Formula  Symmetry  Case  Functional  Remark  Result
ordered Hf$_{0.5}$Zr$_{0.5}$O$_{2}$  Pc  Sc$_{Hf}$ defect, polar orthorhombic phase, Hf and Zr in alternate (001) planes, charge 0, spin 1/2, about C1 symmetry, nucleus: O with 2 Zr at 2.11 to 2.22 Å, 1 Hf at 2.12 Å and 1 Sc at 2.32 Å, 2.77 Å from the atom with the most spin  DFT-HSE06  a lower, rearranged state exists  principal ¹⁷O hyperfine value (smallest in size) -0.28 MHz; principal ¹⁷O hyperfine value (middle in size) -0.38 MHz; principal ¹⁷O hyperfine value (largest in size) -12.6 MHz; core-polarization part of the isotropic ¹⁷O hyperfine coupling 3.17 MHz
α-quartz SiO$_{2}$(0001) with 9.7 × 10¹⁴ F atoms/cm²  -  etch step (*O)SiF3 + CF4(g) → *OCF3 + SiF4(g) (CF4 breaking the last Si-O back bond; once the site has reacted with 1 HF), supercell cross-section 1.44 nm²  HSE06-D3(BJ)//r2SCAN+rVV10  r2SCAN+rVV10 missed its lab check on barriers  activation barrier (from the adsorbed state) 4.66 eV; transition-state energy (relative to the separated reactants) 4.53 eV; reverse barrier (from the adsorbed products) 4.51 eV; overall barrier (largest rise from any state to a later one, desorption included) 4.66 eV
PtAl2  Fm-3m  In migration by the vacancy mechanism, on Al's site, paired with a vacancy of Al  PBEsol on r2SCAN geometries  not checked against measurements  solute-vacancy binding energy (positive if they attract) 0.18 eV
interstitial carbon near the 4H-SiC(0001)/Al$_{2}$O$_{3}$ interface  -  1.7 Å into the 4H-SiC from interface 2, the C face, (000-1), of 4H-SiC against Al2O3, bonded to 2 C at charge +2, bonded to 2 C + 1 Si at charge -2  DFT-HSE06  one site in one model; the defect moves or rebonds away from this site; this method missed its lab check  isotropic C-13 hyperfine coupling of the atom with the most spin (charge state +1) 116.9 MHz
Si$_{3}$N$_{4}$/Al$_{0.25}$Ga$_{0.75}$N (polar faces)  -  Al atom (bonded to 1 H at 1.75 Å and 4 N at 1.93 to 2.00 Å; bonded to the added H; 3.2 Å into the Al0.25Ga0.75N from the interface at the metal face (0001) of Al0.25Ga0.75N) at interstitial H (charge -1; 2.6 Å into the Al0.25Ga0.75N from the interface at the metal face (0001) of Al0.25Ga0.75N) in a stack  HSE06 ΔSCF  atoms' shifts narrowly missed their lab check; one small model of the interface; the frozen core made Al's shifts 12% off in test molecules  core-level Al 2p binding-energy shift (relative to the same atom without the defect) -0.69 eV
theta-aluminum(III) oxide  -  Ga$_{Al}$–N$_{O}$, charge 0, spin 1/2, on the Al site with 4 O at a mean 1.77 Å and the O site with 3 Al at a mean 1.79 Å, about C1 symmetry, nucleus: Al with 3 O at 1.75 to 1.79 Å and 1 N at 1.82 Å, 1.82 Å from the atom with the most spin  r2SCAN on HSE06 geometries  the isotropic part lacks core polarization  isotropic ²⁷Al hyperfine coupling a -36.2 MHz; axial ²⁷Al hyperfine coupling b (A∥ = a + 2b) -0.66 MHz
S-substituted GaAlAs$_{2}$ (P-4m2, 3.12% of As atoms replaced, dopant density 6.8×10²⁰ cm⁻³)  -  ordered alloy, periodically repeated neutral dopants, lattice constants fixed at the undoped r2SCAN values, no SOC  TASK on r2SCAN geometries  not checked against measurements; the sampled k-points may miss some valleys  Fermi level above the conduction band edge (undoped host with as many electrons in jellium) 0.459 eV
reaction C2H2* → 2 CH* on Ru/Si-terminated CsCl-type RuSi(110) precovered with 14.4 Si per nm²  -  cell cross-section 0.97 nm^2  optB88-vdW//rev-vdW-DF2  not checked against measurements; the surface itself rearranges; an adsorbed state may be short-lived  reaction energy (each species adsorbed separately) -1.32 eV
wurtzite GaN  P63mc  Li on Ga's site next to Sn on Ga's site, charge 0, spin 1/2, about C1 symmetry, nucleus: Ga with 4 N at 1.92 to 1.95 Å, 1.94 Å from the atom with the most spin  r2SCAN on HSE06 geometries  -  quadrupole coupling eQVzz/h of ⁶⁹Ga 12.5 MHz; net spin on the atom (in its Voronoi cell) -0.007 electrons
baddeleyite-type hafnium(IV) oxide  -  Nb$_{Hf}$–H$_{i}$, total spin moment of 1 μB in the +1 charge state and 0 μB in the 0 charge state, with a metastable structure in the +1 charge state  DD-r2SCAN  a lower electronic state was found; one vibration describes it poorly; such barriers missed their lab check, and real ones can be far lower  classical capture barrier from the configuration-coordinate curves (electron capture at charge +1) 0.00 eV; Marcus capture barrier (electron capture at charge +1) 0.00 eV
reaction Hf(NH2)CpCl* → Hf(NH2)(Cp)* + Cl* on Hf/N-terminated HfN(100)  -  -  harmonic transition-state theory on rev-vdW-DF2  this method missed its lab check on barriers  log10 of the forward rate constant in s⁻¹ (200 °C) 7.4; log10 of the forward rate constant in s⁻¹ (300 °C) 8.3; log10 of the forward rate constant in s⁻¹ (400 °C) 8.9; log10 of the backward rate constant in s⁻¹ (300 °C, per site at unit coverages) 9.1
wurtzite AlN  P63mc  Mg on Al's site next to Zr on Al's site, charge +1, spin 1/2, about Cs symmetry, nucleus: Zr with 5 N at 2.03 to 2.91 Å, part of the defect, 5.03 Å from the atom with the most spin  DD-PBE0 on HSE06 geometries  the isotropic part is numerically unsure by about 3 MHz; rough, as it's sensitive to the k-mesh; the isotropic part lacks core polarization  isotropic ⁹¹Zr hyperfine coupling a -4.57 MHz
m-zirconium(IV) oxide  -  Tc$_{Zr}$ defect, total spin moment of 2 μB in the -3 charge state and 1 μB in the -4 charge state, with a metastable structure in the -3 charge state  DFT-HSE06  one charge is never the lowest (negative U); the host also self-traps holes; such energies were too low in their lab check  vertical emission energy if radiative (hole capture at charge -4) 3.34 eV
non-crystalline In–Ga–Zn oxide with [In]:[Ga]:[Zn] = 3:2:1  -  O atom (bonded to 4 In; 3.00 Å from the defect) at an O vacancy (charge +2; the missing O was bonded to 3 In and 1 Ga; nearest metals In at 2.3 Å, In at 2.4 Å, Ga at 2.4 Å, In at 2.5 Å and Ga at 3.7 Å)  LAK on r2SCAN geometries  such values missed their lab check; a learned potential made the glass  quadrupole coupling C_Q of ¹⁷O -2.44 MHz
zinc monoxide  -  Ir$_{Zn}$ defect, charge 0, spin 3/2, about C3v symmetry, nucleus: Zn with 4 O at 1.96 to 1.98 Å, 3.26 Å from the atom with the most spin, mean of 6 alike  PBEsol on HSE06 geometries  the isotropic part lacks core polarization  isotropic ⁶⁷Zn hyperfine coupling a -0.38 MHz; axial ⁶⁷Zn hyperfine coupling b (A∥ = a + 2b) -0.28 MHz
amorphous In-Ga-O with In:Ga = 1:5  -  O atom (bonded to 1 In and 2 Ga; 2.67 Å from the defect) at interstitial H (charge -1; as H on metal; nearest metals In at 1.8 Å, In at 2.0 Å, Ga at 2.8 Å, Ga at 2.8 Å and In at 3.2 Å)  LAK on r2SCAN geometries  such values missed their lab check; a learned potential made the glass; usually not the lowest form at this charge; includes a lasting rearrangement of the glass  quadrupole coupling C_Q of ¹⁷O 3.33 MHz
gas-phase ligand-exchange reaction SiCl(CH$_{3}$)$_{3}$ + GeH$_{4}$ → SiHCl(CH$_{3}$)$_{2}$ + GeH$_{3}$CH$_{3}$  -  -  PW6B95-D3(BJ)//ωB97X-D3(BJ)  not checked against measurements  activation enthalpy at 298 K (from separated reactants, singlet path) 301.7 kJ/mol
C  Fd-3m  B on C's site next to S on C's site, charge 0, spin 1/2, about Cs symmetry, nucleus: B with 3 C at 1.55 to 1.56 Å and 1 S at 1.72 Å, part of the defect, 1.72 Å from the atom with the most spin  r2SCAN on HSE06 geometries  -  quadrupole coupling eQVzz/h of ¹¹B 1.97 MHz; net spin on the atom (in its Voronoi cell) 0.002 electrons
reaction H2* → 2 H* on Si-terminated IrSi(011) (axes b < a < c) precovered with 15.3 Si per nm²  -  cell cross-section 1.57 nm^2  harmonic transition-state theory on rev-vdW-DF2  this method missed its lab check on clean surfaces' barriers; a stray imaginary mode, so a lower structure may lie near; the layer is metastable  log10 of the forward rate constant in s⁻¹ (200 °C) 3.4; log10 of the forward rate constant in s⁻¹ (300 °C) 4.4; log10 of the forward rate constant in s⁻¹ (400 °C) 5.1
AlH2(iPr-amd) adsorbed on Al/Ni-terminated NiAl(110)  -  iPr-amd: N,N'-diisopropylacetamidinate  detailed balance with unit sticking on optB88-vdW//rev-vdW-DF2  the same calculation in rev-vdW-DF2 missed its lab check on binding energies  log10 of the desorption rate constant in s⁻¹ (300 °C) -1.2; log10 of the desorption rate constant in s⁻¹ (400 °C) 1.6
wurtzite-phase Al$_{0.67}$Sc$_{0.33}$N(0001) layer between two molybdenum (110) contacts held at the same potential  -  8 cation planes thick, ordered alloy with zigzag chains of the rarer cation, bcc Mo strained to fit the film, abrupt single-domain model, polarized from bottom to top, with one N vacancy in the layer of cation plane 7 from the bottom, one per 83 Å², neutral cell  LDA on r2SCAN+rVV10 geometries  not checked against measurements; includes a slide or shear of the stack  vacancy formation energy (relative to N2 at 0 K, uncorrected) 4.39 eV
amorphous In-Zn-O with In:Zn = 1:1  -  O atom (bonded to 1 In and 3 Zn; 2.70 Å from the defect) at an O vacancy holding one H (charge +1; as H on metal; the missing O was bonded to 1 In and 3 Zn; nearest metals Zn at 2.0 Å, In at 2.2 Å, Zn at 2.3 Å, In at 3.0 Å and Zn at 3.1 Å)  LAK on r2SCAN geometries  such values missed their lab check; a learned potential made the glass; includes a lasting rearrangement of the glass; the sign means little, as η is near 1  quadrupole coupling C_Q of ¹⁷O -2.48 MHz
Ru$_{2}$Al$_{3}$  I4/mmm  unsupported (110) film with a thickness of 0.65 nm, made, at 300 K, for charge transport in the [1$\bar{1}$$\bar{1}$] direction in a slab of 3 atomic planes  DFT-r2SCAN  not checked against measurements  ballistic conductance per width 4.70 G₀/nm; ballistic conductance per cross-sectional area 0.558 ×10¹⁵ S/m²; ratio to the bulk's ballistic conductance per area 1.71; ratio to the bulk's conductivity (at the same constant relaxation time) 1.51
Tl-doped GaAs (F-43m, 6.25% of Ga sites substituted, 1.4×10²¹ cm⁻³)  -  neutral dopants in a periodic supercell, undoped r2SCAN lattice parameters, without SOC  LAK on r2SCAN geometries  the same calculation in HSE06 missed its lab check  theoretical change in the band gap on doping (between the host-like band edges) -0.105 eV